Task: estimate the strained cells' stresses (r2SCAN+rVV10) result for Bi2CaHg2Na2Sr (I-42d, tetragonal) (temperature: 300, bands: hse06, carriers: holes, doping: 19).
Answer: longitudinal modulus used as AMSET input 59 GPa

Q: What does strained cells' stresses (r2SCAN+rVV10) give for Au2SbAsTe2 (Cc) (temperature: 600, bands: hse06, carriers: electrons, doping: 19)?
A: The longitudinal modulus used as AMSET input is 71 GPa.

Task: estimate the strained cells' stresses (r2SCAN+rVV10) result for Au3TaTe4 (P-43m, cubic) (temperature: 300, bands: hse06, carriers: holes, doping: 19).
Answer: longitudinal modulus used as AMSET input 56 GPa

Q: What does strained cells' stresses (r2SCAN+U) give for Au4O5W (I-4, tetragonal) (temperature: 600, bands: hse06, carriers: holes, doping: 19)?
A: The longitudinal modulus used as AMSET input is 26 GPa.

Task: estimate the strained cells' stresses (r2SCAN) result for As2CdHgP2 (P41, tetragonal) (temperature: 600, bands: hse06, carriers: electrons, doping: 19).
Answer: longitudinal modulus used as AMSET input 89 GPa

Task: estimate the strained cells' stresses (r2SCAN) result for Ag2BeGeO4 (I-4, tetragonal).
Answer: longitudinal modulus used as AMSET input 173 GPa

Task: estimate the strained cells' stresses (r2SCAN+rVV10) result for Ge4SSe3 (R3m, rhombohedral) (temperature: 600, bands: hse06, carriers: holes, doping: 19).
Answer: longitudinal modulus used as AMSET input 62 GPa

Q: What does strained cells' stresses (r2SCAN) give for As2MgZn2 (P-3m1, trigonal) (temperature: 300, bands: hse06, carriers: electrons, doping: 19)?
A: The longitudinal modulus used as AMSET input is 118 GPa.